Simulation summary

r2SCAN+rVV10 on rev-vdW-DF2 geometries gives an ordered monolayer of the phosphonic acid C18H39O3P (R-PO(OH)2 → RPO3H* + H*, R = octadecyl, H* on a surface anion) on β-Ga2O3, clean (010) surface (packing density 1.46 molecules/nm², 1 per supercell) (remark: this kind of calculation missed its lab check; such changes were mostly too negative; protons moved, so the layer isn't quite the equation's product) a Φ_coated − Φ_uncoated (step in E_vac at zero band bending) of -0.34 eV. optB88-vdW on rev-vdW-DF2 geometries predicts that an ordered monolayer of the thiol C8H18S (R-SH → RS* + H*, R = octyl, H* on a surface anion) on unfunctionalized MgO(100) (packing density 3.25 molecules/nm², 2 per supercell) (remark: this kind of calculation missed its lab check; such changes were mostly too negative; protons moved, so the layer isn't quite the equation's product) has a Φ_coated − Φ_uncoated (step in E_vac at zero band bending) of 0.86 eV. rev-vdW-DF2 gives an ordered monolayer of the phosphonic acid C6H7O3P (R-PO(OH)2 → RPO3* + H2, R = phenyl) on bare Al(111) (4.84 molecules per nm², 2 per cell) (remark: this kind of calculation missed its lab check; such changes were mostly too negative; a thicker slab binds a little more weakly; the molecules pull a cation off the surface, and may etch it) an overlayer-induced change in work function ΔW of -1.79 eV. optB88-vdW on rev-vdW-DF2 geometries gives an ordered monolayer of the phosphonic acid C7H9O3P (R-PO(OH)2 → RPO3H* + H*, R = benzyl, H* on a surface anion) on bare rutile SnO2(110) (4.66 molecules per nm², 2 per cell) (remark: this kind of calculation missed its lab check; sensitive to the slab's thickness; such changes were mostly too negative; not every molecule is bonded to the surface; a proton has passed between the heads, so the equation gives their average form; may be far off, as the layer closes the slab's gap) a Φ_coated − Φ_uncoated (step in E_vac at zero band bending) of -1.29 eV. r2SCAN+rVV10 on rev-vdW-DF2 geometries predicts that an ordered monolayer of the thiol C11H25NS (R-SH → RS* + H*, R = 11-aminoundecyl, H* on a surface anion) on adsorbate-free rutile-type TiO2(110) (packing density 5.23 molecules/nm², 2 per supercell) (remark: this kind of calculation missed its lab check; sensitive to the slab's thickness; such changes were mostly too negative; not every molecule is bonded to the surface; protons moved, so the layer isn't quite the equation's product) has a Φ_coated − Φ_uncoated (step in E_vac at zero band bending) of -0.32 eV. r2SCAN+rVV10 on rev-vdW-DF2 geometries predicts that an ordered monolayer of the thiol C12H10S (R-SH → RS* + ½ H2, R = biphenyl-4-yl) on clean Rh(111) (packing density 4.6 molecules/nm², 2 per supercell) (remark: this kind of calculation missed its lab check; such changes were mostly too negative) has an overlayer-induced change in work function ΔW of -2.23 eV. r2SCAN+rVV10 on rev-vdW-DF2 geometries gives an ordered monolayer of the phosphonic acid C11H25O4P (R-PO(OH)2 → RPO3H* + ½ H2, R = 11-hydroxyundecyl) on unfunctionalized TiN(100) (packing density 4.48 molecules/nm², 2 per supercell) (remark: this kind of calculation missed its lab check; such changes were mostly too negative) an overlayer-induced change in work function ΔW of 1.02 eV. rev-vdW-DF2 predicts that an ordered monolayer of the amine C4H11N (R-NH2 → RNH2*, R = butyl) on clean Ru(10-10) (packing density 4.36 molecules/nm², 1 per supercell) (remark: this kind of calculation missed its lab check; such changes were mostly too negative) has an overlayer-induced change in work function ΔW of -2.76 eV.